DFT results

Compound & Symmetry & System & Theory & Remark & Result \\
\hline
tetragonal BaLa4 & No. 139 & neutral native Ba interstitial, 25-atom supercell, La-rich conditions & r2SCAN & - & defect formation energy 1.0 eV \\
rhombohedral CsIF6(11-20) slab & No. 148 & thickness t = 8.1 Å & PBEsol & - & ionization potential (IP) 7.6 eV \\
CsCl-type TiCo & - & - & r2SCAN+rVV10 & - & average DOS within approximately ±0.4 eV of the Fermi level 0.631 states/eV per atom; spin polarisation in the vicinity of the Fermi level 64.49 %; largest on-site spin moment 1.409 μ_B \\
tetragonal Sr2RuPt3Ge4 & No. 115 & Ag on the Pt site (4-fold site), 1 of 9 replaced & r2SCAN & - & length of lattice vector a 4.317 Å; c 10.43 Å; mean dopant-site bond length (CN = 4) 2.591 Å; atomic volume change ΔΩ/Ω0 0.757 % \\
monoclinic Sr2LaSbO6 & No. 14 & neutral Sr vacancy, 40-atom supercell, referenced to the pure elements & HSE06 & doubtful: it includes the strain energy of another functional's geometry & defect formation energy 9.7 eV \\
Re2STe3 & P-1 & - & HSE06+D3 & - & calculated direct band gap 1.231 eV; hole conductivity effective mass (directional harmonic mean) 0.488 mₑ \\
tetragonal BaAg2Sn2 & No. 139 & - & HSEsol & - & average DOS within approximately ±0.4 eV of the Fermi level 0.323 states/eV per atom \\
monoclinic YNiAl4 & No. 11 & neutral Y vacancy, cell size N_atoms = 24 & optB88-vdW & - & average DOS within approximately ±0.4 eV of the Fermi level 0.343 states/eV per atom \\
tetragonal Ta4AlSi & No. 124 & neutral Si vacancy, cell size N_atoms = 24 & PBEsol & - & average DOS within approximately ±0.4 eV of the Fermi level 0.632 states/eV per atom \\
tetragonal Ca2In8Ga & No. 123 & - & r2SCAN & - & length of lattice vector a 4.806 Å; c 12.30 Å \\
tetragonal TaNb2Al & No. 123 & Zr on the Ta site, 1 of 8 replaced & HSE06 & - & substitution energy 0.5 eV \\
mitrofanovite Pt3Te4 & - & Ir on the Pt site (next to 3 Pt and 3 Te), 8.33% Ir doping & MS-B86bl & - & average DOS within approximately ±0.4 eV of the Fermi level 0.346 states/eV per atom \\